| crystal | symmetry | case | method | remark | result |
|---|---|---|---|---|---|
| MoSi2 | P6222 | C40-type, sheared along [01-10] on the (0001) plane, remaining stresses relaxed to zero | PBEsol | treated as a metal, though r2SCAN gives it a small gap | true shear stress at a shear strain of 21% 25.1 GPa; true shear stress at a shear strain of 24.5% 24.2 GPa |
| monoclinic HfO2 | P21/c | Ta on Hf's site next to Zr on Hf's site, charge 0, spin 1/2, about C1 symmetry, nucleus: Ta with 7 O at 2.01 to 2.23 Å, part of the defect and with the most spin | PBEsol on HSE06 geometries | transition-metal guests' couplings missed their lab check; the orbital term is left out, and may be large; the isotropic part lacks core polarization | axial component b of the ¹⁸¹Ta hyperfine tensor (A∥ = A_iso + 2b) 68.0 MHz |
| a single Al adatom at an A step (with a square microfacet), with Zn in every second site of its edge, of Al(111) | - | - | RPBE | the adatom is metastable, as it's lower once it enters or rearranges the surface; the added element's arrangement is assumed | E(step foot) − E(terrace) -0.618 eV |
| single Ti adatom at a square-microfacet (A-type) step on the Hf(0001) surface | - | - | transition-state theory on r²SCAN+rVV10 with PBEsol's prefactor | this method missed its lab check on barriers; the slab's magnetism may be an artefact; the prefactor is assumed, and may be tenfold off | rate constant k(25 °C) per path for descent of the step by the exchange mechanism 0.023 s⁻¹; rate constant k(100 °C) per path for descent of the step by the exchange mechanism 14 s⁻¹; rate constant k(250 °C) per path for descent of the step by the exchange mechanism 22000 s⁻¹; rate constant k(400 °C) per path for descent of the step by the exchange mechanism 1.3e+06 s⁻¹ |
| 6-layer stack of BN in Ab Bc Ab Ca Bc Ca stacking | - | registry given bottom first, anions in caps | LDA | not checked against measurements | average electrostatic potential at the atoms of layer 2 relative to those of layer 1 (layers numbered from the bottom) 157.4 mV; average electrostatic potential at the atoms of layer 3 relative to those of layer 2 (layers numbered from the bottom) -141.6 mV; average electrostatic potential at the atoms of layer 4 relative to those of layer 3 (layers numbered from the bottom) -147.6 mV; average electrostatic potential at the atoms of layer 5 relative to those of layer 4 (layers numbered from the bottom) -142.5 mV; average electrostatic potential at the atoms of layer 6 relative to those of layer 5 (layers numbered from the bottom) 126.4 mV |
| AlN(0001), with three F for every four top Al atoms | - | surface Al atom (bonded to F and 3 N; 1.7 Å below the adsorbate-free surface's top heavy atom) beside reacted SiH2Cl2 (split into ClH2Si (on Al and F) and Cl (on Al)), coverage 1.00 per nm² | PBEsol ΔSCF on r²SCAN+rVV10 geometries | its lab check passed, but had no case like this; the slab has an unscreened polarization field; the slab's own field lowers the top's lines by roughly 0.55 eV against the substrate's; other products may be lower | Al 2p3/2 chemical shift referenced to the substrate's own Al 2p3/2 line -0.32 eV |
| anatase TiO2 | I41/amd | point defect N_O, net magnetization 1 μB (q = +2), 0 μB (q = +1), metastable geometry for q = +2 | HSE06 | one charge is never the lowest (negative U) | generalised configuration coordinate offset ΔQ between the +2 and +1 charge states 2.95 amu^½ Å; largest single-atom relaxation between charge states +2 and +1 0.26 Å |
| W diffusion along the coincidence interface of Ru(0001) with Ti(0001) | - | coincidence lattice with 16:13 surface cells, θ = 13.9°, ε(Ti) = 2.2%, 2.2% | RPBE | the same calculation in r2SCAN missed its lab check; an idealized interface; metastable, as the host can rebuild around the defect | segregation energy referenced to the solute's lowest-energy site in bulk Ru (negative values favor segregation) -0.11 eV |
| ZrSi2 | Cmcm | free-standing 0.93 nm diameter [001] nanowire, 15 atoms per repeat, as Zr5Si10 | RPBE on rescaled r²SCAN geometries | partly reconstructed from the ideal cut | density of states at the Fermi level 0.233 states/(eV atom) |
| amorphous 1:1:4 indium-gallium-zinc oxide | - | O atom (bonded to 1 Ga and 3 Zn at 1.83 to 2.32 Å), quenched structure 5, no defects | r²SCAN with semicore states | such values missed their lab check; a learned potential made the glass | NQCC C_Q for ¹⁷O -2.70 MHz |
| substitutional beryllium on an tungsten site in a-W50Si20N30 | - | mean across local environments, one per site | r2SCAN | not checked against measurements; a learned potential made the glass; some hops differ from the host atom's; only 1 site gave a value; sites were chosen for an easy hop of the host's atom | binding energy to a neighboring W vacancy (positive = attractive) 0.12 eV; activation energy offset from tungsten self-diffusion by vacancy hopping (migration energy difference minus vacancy binding energy) -1.63 eV |
| ligand redistribution VCl4(g) + AlH(CH3)2(g) → VHCl3(g) + Al(CH3)2Cl(g) | - | - | collision theory for hard spheres 5 Å across | not checked against measurements; no saddle was found, and the real rate may be far lower | log10 of an upper bound on the high-pressure-limit rate coefficient in cm³ molecule⁻¹ s⁻¹ at 100 °C -9.5; log10 of an upper bound on the high-pressure-limit rate coefficient in cm³ molecule⁻¹ s⁻¹ at 200 °C -9.4; log10 of an upper bound on the high-pressure-limit rate coefficient in cm³ molecule⁻¹ s⁻¹ at 300 °C -9.4; log10 of an upper bound on the high-pressure-limit rate coefficient in cm³ molecule⁻¹ s⁻¹ at 400 °C -9.4 |